Simulation summary

Q: What does AM05 give for a neutral O-site vacancy (site 1 of 3) in Fe-langasite Ba₃Fe₃O₁₄Si₂Ta (46-atom supercell, referenced to the pure elements) (remark: not the ground state; doubtful: it includes the strain energy of another functional's geometry)?
A: The formation energy is 5.2 eV.